Computed values

ωB97M-V/SMD//B3LYP-D4 predicts that the first transition state in the aqueous oxidation of the Si-Si bond of SiH(GeH3)(SiH3)-SiH3 (a cluster model of SiGe) by H2O2 (3 further explicit waters, etchant at 1 mol/L, multistep oxidation; at this point: Si-O forms and 2 H transfers) has a Si-Si Wiberg bond order (bond to the leaving group) of 0.96, an intrinsic atomic orbital charge on the central Si of 0.04 e and an intrinsic atomic orbital charge on the leaving Si of 0.51 e.